formula & space group & case & theory & remark & result & experiment \\
\hline
BaGa4Se7 (BGSe) & No. 7 & neutral gallium monovacancy (site 1 of 4), 24-atom cell, from the pure elements & MACE-MPA-0 (machine-learned potential) & - & formation energy 2.57 eV & - \\
periclase (magnesium monoxide) & - & (001) facet, 6.4 Å film & vdW-DF & - & surface energy 1.07 J/m2 & surface energy 1.2 J/m² ((001) face, extrapolated to 0 K) \\
Cd2HgCl6 & - & neutral Cl vacancy (next to 3 Cd) in a sheet, 27-atom cell & GGA-PBE & - & height between the outermost atoms 3.443 Å; mean outward shift of the defect site's first shell of neighbours 0.346 Å; largest shift of a host atom 0.404 Å & - \\
ZrSn3S8 & C2/m & - & r²SCAN+D3(BJ) & - & lattice constant a 24.44 Å; lattice constant b 3.657 Å; lattice constant c 6.369 Å; β of the conventional cell 104.3 ° & - \\
GaInP2 & No. 31 & neutral phosphorus monovacancy (next to 1 Ga and 3 In), under -2.25% of biaxial strain in the (001) plane, 32-atom cell & LDA & doubtful & net spin moment of the cell 0.380 μB; largest spin moment on one atom 0.096 μB & - \\
W3VTi6Si6 & No. 149 & - & GGA-PBE & - & formation energy -0.62 eV/atom & - \\
A15 AlMo3 & No. 223 & substitutional manganese impurity at the aluminum site, 12.5% Mn & GGA-PBE & - & lattice constant a 4.968 Å; mean distance from the doped site to its 12 nearest neighbours 2.764 Å; change in volume per atom -0.079 % & - \\
Al2Mg & No. 164 & neutral magnesium monovacancy, 24-atom cell & revPBE & - & density of states within about 0.4 eV of the Fermi level 0.430 states/eV per atom & - \\
NiK2O2 & No. 139 & under -1% of biaxial strain in the (001) plane & PBEsol+U & - & largest spin moment on one atom 1.413 μB & - \\
zinc-blende InP & F-43m & (110) surface, 16.9 Å film & GGA-PBE & - & surface energy 0.59 J/m2 & surface energy 0.86 J/m² (single crystal, (110) face, indentation bend fracture) \\
PtZrSi2 & No. 31 & (100) facet, 8.1 Å film & rev-vdW-DF2 & doubtful: it includes the strain energy of another functional's geometry & surface energy 1.39 J/m2 & - \\
ZnGeTe3 & No. 6 & - & GGA-PBEsol & - & density 6.284 g/cm³; mean distance to the nearest neighbour 2.721 Å; lattice constant a 9.702 Å; lattice constant b 4.156 Å; lattice constant c 13.65 Å; β of the conventional cell 90.85 ° & - \\
Bi4Sb4S6Te5Se & No. 6 & - & r²SCAN+rVV10 & - & hole mass (harmonic mean over directions) 1.600 m_e & - \\
Al2NP & No. 160 & (11-20) facet, 3.4 Å film & GGA-PBE & - & ionization energy 5.86 eV & - \\
In2Si2O7 & C2/m & (110) surface, 15.7 Å film & GGA-PBEsol & doubtful: it includes the strain energy of another functional's geometry & surface energy 1.09 J/m2 & - \\
TiNbS4 & No. 187 & neutral niobium monovacancy, 24-atom cell, from the pure elements & GGA-PBE & doubtful: it includes the strain energy of another functional's geometry & formation energy 5.61 eV & - \\
LuNaO2 & No. 141 & - & GGA-PBE & - & volume 12.7 Å³/atom & - \\
SnCu3 & No. 194 & (0001) facet, 6.3 Å film & LDA & - & work function 4.86 eV & - \\
InSb3Te6 & No. 8 & - & PBE+D3 & - & density of states within about 0.4 eV of the Fermi level 0.221 states/eV per atom & - \\
ferroelectric LiTaO3 & R3c & (11-20) surface, 5.1 Å film & GGA-PBEsol & - & mean distance to the nearest neighbour 1.867 Å; distance between the film's outermost nuclei 4.785 Å; shortest distance between two atoms 1.810 Å & - \\
SnTe2 (tin ditelluride) & No. 205 & (001) facet, 11.2 Å film & GGA-PBEsol & - & surface energy 0.18 J/m2 & - \\
arsenopyrite (iron arsenide sulfide) & - & (100) facet, 10.4 Å film & CHGNet 0.3.0 (machine-learned potential) & - & surface energy 0.70 J/m2 & - \\
W2MoGeSi5 & P1 & In substituting for Ge, 1 in 4 & GGA-PBE & - & density of states within about 0.4 eV of the Fermi level 0.174 states/eV per atom & - \\
Ga2InYN4 & No. 82 & substitutional calcium impurity at the yttrium site, 1 in 4 & SevenNet-l3i5+D3(BJ) (machine-learned potential) & - & substitution energy 1.67 eV & - \\